Simulation summary

Task: estimate the DD-RSH-CAM result for chalcopyrite zinc silicon nitride (ε<sub>biax</sub> = +1.2% in the (001) plane).
Answer: theoretical lowest direct bandgap 5.456 eV

Task: estimate the DFT-r2SCAN result for NaIrTe<sub>2</sub> (space group P6<sub>3</sub>/mmc) (ε<sub>biax</sub> = -0.75% in the (0001) plane).
Answer: theoretical lowest direct bandgap 1.002 eV